| Crystal | Space group | System | Functional | Energy of occupied surface states above the valence band maximum [eV] | Energy of the lowest unoccupied surface state below the CBM [eV] | Isotropic surface stress f (tensile positive) [N/m] |
|---|---|---|---|---|---|---|
| La₃AsO₃(001) slab | C2/m | O-terminated, with La beneath | DFT (r2SCAN) | 0.52 | 0.27 | -0.2 |